Simulation summary

rVV10 run on C6H10N2O4 (space group Ibam), at 4.5 gigapascals (remark: without LO-TO splitting) finished: ω_max(Γ) = 3153 cm^-1
rVV10 run on SbB2N3 (space group P63/m) (remark: without LO-TO splitting) finished: ω_max(Γ) = 1105 cm^-1
PET-OMat-S (machine-learned potential) run on TiNb3Co7Pt (space group R3m) (remark: without LO-TO splitting) finished: ω_max(Γ) = 363 cm^-1
PET-MAD-S 1.6 (machine-learned potential) run on Sc2TlInSe4 (space group P2/m) (remark: without LO-TO splitting) finished: ω_max(Γ) = 269 cm^-1
r²SCAN run on TiIr4Cu (space group F-43m) (remark: without LO-TO splitting) finished: ω_max(Γ) = 308 cm^-1
PET-OMAD-S (machine-learned potential) run on BeHgZn3S5 (space group Imm2) (remark: without LO-TO splitting) finished: ω_max(Γ) = 550 cm^-1
HSE06+D3(BJ) run on C6H8N2O2 (space group P21/c), at 6 GPa (remark: without LO-TO splitting) finished: ω_max(Γ) = 3252 cm^-1
GGA-PBEsol run on Li2Al2SiS6 (space group Cc) (remark: without LO-TO splitting) finished: ω_max(Γ) = 584 cm^-1